DFT results

Calculations on Ta2NbSiC4 [P3m1, No. 156] with DFT-PBEsol yield a minimum optical phonon frequency ω_min at the Γ point (imaginary modes negative) of 69.34 cm-1. With DFT-r2SCAN, we obtain for Mn substituting for Ca in CaWO4 [I41/a] (1 in 8) a net magnetic moment of the simulation cell (spin only) of 5 μB and a max. atomic spin moment ms of 4.551 μB. With DFT-PBEsol, we obtain for La3Au8In3 [P-1, No. 2] a length of lattice vector a of 4.625 angstrom, a cell length b of 8.754 angstrom and a length of lattice vector c of 8.754 angstrom. With DFT-PBEsol, we obtain for the neutral point defect La_Pd in La2PdCu3Al4 [P-4m2, No. 115] (40-atom cell) a DOS near EF (about ±0.4 eV) of 0.611 states/eV per atom. Calculations on Al2Se3 [Cmc21] with optB88-vdW yield an electron effective mass m* of 0.20 m0. Calculations on the neutral point defect Li_i in BaMnS2O8 [P321, No. 150] (36-atom cell, from the pure elements) with r2SCAN+rVV10 (remark: doubtful: it includes the strain energy of another functional's geometry) yield an E_f of 0.86 eV. With DFT-PBEsol, we obtain for a neutral Cr-on-Ga antisite in CrGa4 [Im-3m] (25-atom cell, Ga-rich) an E_f of 3.62 eV. With MS-B86bl, we obtain for Sr2Pd5Au5 [Pmmm, No. 47] a DOS near EF (about ±0.4 eV) of 0.495 states/eV per atom. Calculations on La2Rh2Au [P2/m, No. 10] with DFT-r2SCAN yield a DOS near EF (about ±0.4 eV) of 0.585 states/eV per atom, a Voigt–Reuss–Hill shear modulus of 17.98 GPa, an aggregate Young's modulus Y (VRH) of 50.37 GPa, a Poisson's ratio (Voigt–Reuss–Hill average) of 0.401, an aggregate compressional wave velocity VP of 3.337 km s⁻¹ and a vt (polycrystal) of 1.359 km s⁻¹. Calculations on Mn substituting for Zn (site 3 of 4) in CdZnTe2 [P1] (1 in 8) with CAM-B3LYP yield a theoretical largest energy gap near the Fermi level of 4.163 eV, a theoretical HOMO-LUMO energy gap ΔEHL of 4.163 eV, a net magnetic moment of the simulation cell (spin only) of 5 μB and a max. atomic spin moment ms of 4.593 μB. Calculations on the (11-20) surface of BaAgBi [P-6m2] (9.7 Å film) with PET-OMat-S (machine-learned potential) yield a specific surface energy of 0.50 J m⁻². Calculations on PtNb2S4Se2 [C2/m, No. 12] with r2SCAN+rVV10 yield a DOS near EF (about ±0.4 eV) of 0.157 states/eV per atom. With HISS, we obtain for the (100) surface of MnAuO3 [P21/m] (4.4 Å film) (remark: not the ground state) a net spin moment of 0.80 μB/atom. With DFT-HSE06, we obtain for the point defect Rh_Si in orthorhombic SiS2 (25% Rh) (remark: doubtful) a theoretical largest energy gap near the Fermi level of 1.224 eV. Calculations on the point defect Pt_Au (5-fold site) in BaAu2GaAl [Cmme, No. 67] (1 in 12) with DFT-r2SCAN yield a DOS near EF (about ±0.4 eV) of 0.529 states/eV per atom. Calculations on Ag2Sb2Se5S [Cm, No. 8] with PET-OMat-S (machine-learned potential) yield a V/N of 28.0 Å3/atom.